Calculated properties

a free-standing (101) film of 8 cation layers cut from polar orthorhombic (Pca21) ZrO2, polar axis c, with 2 H2O taken up on each face per 37 Å² cell / one-shot HSE06 on r2SCAN+rVV10 orbitals and geometries (remark: not checked against measurements; it may have no barrier to the lower form; sensitive to the arrangement of H; only metastable; the k-mesh can miss a band edge) / ionisation energy EI on the P+ side 4.81 eV / ionization energy of the negative polar surface 6.76 eV / EA of the positively polarized surface 0.59 eV / χ (P⁻ surface) 2.54 eV / calculated bandgap energy (counting any surface states) 4.22 eV
a free-standing (111) film of 5 cation layers cut from non-polar orthorhombic (Pbcn) HfO2, indexed on a 4.9 × 5.7 × 5.2 Å cell, with 2 H2O taken up on each face per 48 Å² cell / one-shot HSE06 on r2SCAN+rVV10 orbitals and geometries (remark: not checked against measurements; sensitive to the arrangement of H; the k-mesh can miss a band edge) / two-surface average ionization energy (IE) 8.34 eV / average electron affinity (EA) of the top and bottom surfaces 1.88 eV / calculated bandgap energy (counting any surface states) 6.45 eV
unsupported (010) nanosheet comprising 6 cationic layers of m-Hf0.5Zr0.5O2 (P21/c), Hf/Zr alternating plane by plane, lateral cell relaxed, areas of the unrelaxed cut, unpassivated / HSE06 on r2SCAN+rVV10 geometries (remark: this method missed its lab check; the k-mesh can miss a band edge) / bulk-referenced IP of the surface with the higher vacuum energy 8.90 eV / ionization energy from the bulk VBM at the surface with the lower vacuum level 8.87 eV